At the r2SCAN+rVV10 level, (benzene)(1,3-cyclohexadiene)ruthenium adsorbed on hydroxylated monoclinic ZrO2(-111), with 4.5 bridging OH per nm² (coverage 0.75 per nm², intact) (remark: not checked against measurements) shows an adsorption energy (negative if bound) of -0.96 eV.